First-principles data

At the r²SCAN+SOC level, Al₃PtRu₂ (101) (P4/mmm, no. 123) (d_slab = 8.6 Å) (remark: doubtful: it includes the strain energy of another functional's geometry) shows a surface energy σ of 2.6 J m⁻².
According to PBEsol+DMFT, Mn substituting for As in Cu3AsS4 (I-42m) (1 in 5) has a largest long-lived d-shell local moment in the paramagnetic state of 3.730 Bohr magnetons and a maximum short-time (τ = 0) d-shell moment of 3.903 Bohr magnetons.
At the HSE level, PdMnYSi₂ (100) (I4̄m2, no. 119) (d_slab = 8.0 Å) shows a total magnetic moment per atom of 0.8 μB per atom.
According to r²SCAN+SOC, RhSrAs (001) (P2₁3, no. 198) (d_slab = 6.5 Å) has a surface energy σ of 1.1 J m⁻².
At the HSE level, WMg₃N₄ (C2/m, no. 12) shows a mean W–neighbor distance (4 nearest neighbors) of 1.880 angstrom.
At the HSE level, a neutral vacant P site (VP) in a sheet of AuPS₂ (vs. pure elements, 32 atoms/cell) (remark: doubtful: it includes the strain energy of another functional's geometry) shows a formation energy of 1.1 eV.
According to r²SCAN, SnTaSe₂ (P6̄m2, no. 187) has an E_f of -0.7 eV per atom.
At the GGA-PBEsol level, Sc₂NS (112̄0) (P6₃/mmc, no. 194) (d_slab = 5.0 Å) shows a DOS near EF (about ±0.2 eV) of 0.814 states/eV per atom.
According to GGA-PBEsol, a neutral Hf-on-Sn antisite in HfSnSi2O8 (Cmmm) (48-atom cell) has an average outward movement of the atoms coordinating the defect site of -0.001 angstrom and a greatest distance moved by any host atom of 0.020 angstrom.
According to GGA-PBEsol, a slab model of the (001) surface of V₂Cu₃O₈ (around 12 Å in thickness) has a total magnetic moment per atom of 0.1 μB per atom.
At the HSE level, neutral H in an interstitial position (Hᵢ) in AlGa₂N₃ (C222₁, no. 20) (vs. pure elements, 48 atoms/cell) (remark: doubtful: it includes the strain energy of another functional's geometry) shows a formation energy of 3.5 eV.
According to HSE, BiAuPd₂ (Fm3̄m, no. 225) has a DOS near EF (about ±0.4 eV) of 0.288 states/eV per atom.
According to HSE, Al₈C₂S₃O₅ (P1, no. 1) has a volumetric mass density of 2.652 g/cm³, a mean nearest-neighbour distance of 1.903 angstrom, a lattice parameter a of 5.321 angstrom, a cell length b of 5.571 angstrom, a c-axis lattice parameter of 9.537 angstrom and a mean O–neighbor distance (3 nearest neighbors) of 1.843 angstrom.
At the rVV10 level, SnGeSe₃ (P2₁/c, no. 14) shows a calculated largest energy gap near the Fermi level of 0.618 eV and a calculated electronic gap between occupied and empty levels of 0.618 eV.
At the HISS level, SnInNi₂Co₂Sb₂ (Pmm2, no. 25) shows a shear sound speed (polycrystalline) of 2.521 km/s and an elastic Debye temperature θD of 330.4 K.
At the r²SCAN+rVV10 level, ordered In₂BiSe₀.₂₅S₀.₇₅ (C222, no. 21) shows a DOS near EF (about ±0.4 eV) of 0.293 states/eV per atom.
At the r²SCAN level, a neutral Ag-on-Au antisite defect (AgAu) (next to 3 Ag, 7 Au and 2 Pt) in AgAu₄Pt (Cmc2₁, no. 36) (vs. pure elements, 36 atoms/cell) shows a formation energy of -0.1 eV.
At the SevenNet-0 (machine-learned potential) level, Nb₃ZrN₄ (P6̄m2, no. 187) shows an isotropic shear modulus μ (Hill approximation) of 96.32 GPa, a Hill-averaged Young's modulus of 261.5 GPa, a c11 of 388.8 GPa, a c12 of 248.4 GPa, a c13 of 250.1 GPa and a c33 of 490.3 GPa.
At the HSE level, neutral O in an interstitial position (Oᵢ) in CrKS₂ (R3m, no. 160) (vs. pure elements, 28 atoms/cell) (remark: doubtful: it includes the strain energy of another functional's geometry) shows a formation energy of -0.9 eV.
According to r²SCAN, PtRuHfSi₂ (100) (I4̄m2, no. 119) (d_slab = 5.9 Å) has a surface energy σ of 2.2 J m⁻².
At the HSE level, a slab model of the (100) surface of In₄Cu₂Au (~11 Å thick, indexed on the ordered crystal's axes, outermost In replaced by Ag) (remark: doubtful) shows a DOS near EF (about ±0.2 eV) of 0.374 states/eV per atom.
According to PBEsol+DMFT, a neutral Ir vacancy in CaFeIrP2 (I-4m2) (25-atom cell) has a largest long-lived d-shell local moment in the paramagnetic state of 0.299 Bohr magnetons and a maximum short-time (τ = 0) d-shell moment of 1.704 Bohr magnetons.
According to r²SCAN, a neutral Si vacancy in LaNi4Si (Cmmm) (36-atom cell, from the pure elements) has a formation energy of 3.2 eV.
At the SevenNet-l3i5 (machine-learned potential) level, Na substituting for Ta in double perovskite Sr2AlTaO6 (Fm-3m) (1 in 4) shows a substitution energy of 12.6 eV.
At the GGA-PBEsol level, ordered CaPtSi₀.₇₅Ge₀.₂₅ (R3, no. 146) shows a DOS near EF (about ±0.4 eV) of 0.294 states/eV per atom, an isotropic shear modulus μ (Hill approximation) of 15.88 GPa, a Hill-averaged Young's modulus of 44.91 GPa, a maximum zone-centre vibrational frequency of the computational cell of 423.3 cm⁻¹, a mixing energy relative to CaPtSi and CaPtGe in the P213 structure of -2.347 meV/atom and a Poisson's ratio (Hill) of 0.414.
At the HSE level, a neutral vacant Sb site (VSb) in Os₄BaSb₁₂ skutterudite (cell size N_atoms = 34) shows a DOS near EF (about ±0.4 eV) of 0.416 states/eV per atom.
According to r²SCAN, MnCr₅Ta₆ (001) (Immm, no. 71) (d_slab = 6.5 Å) has a total magnetic moment per atom of 0.9 μB per atom.
At the HSE level, Hf₄CN₃ (110) (P4/mmm, no. 123) (d_slab = 11.3 Å) shows a DOS near EF (about ±0.2 eV) of 0.232 states/eV per atom.
According to GGA-PBEsol, AlPt₂ScCa (I4̄m2, no. 119) has a DOS near EF (about ±0.4 eV) of 0.559 states/eV per atom.
At the r²SCAN level, Ge substituting for N in CuPN2 (I-42d) (12.5% Ge) shows a c-axis lattice parameter of 7.339 angstrom, a mean distance between the dopant and its 2 nearest neighbours of 2.318 angstrom and a lattice volume change on a per-atom basis of 18.44 %.
According to GGA-PBEsol, substitutional Ir on the Ta site (IrTa) (6-fold site) in TaN (P6̄2m, no. 189) (1 out of 18) has a substitution energy of 5.0 eV.
According to SevenNet-0 (machine-learned potential), Te substituting for Si (site 2 of 2) in α-Si3N4 (P31c) (1 in 12) has a substitution energy of 7.0 eV.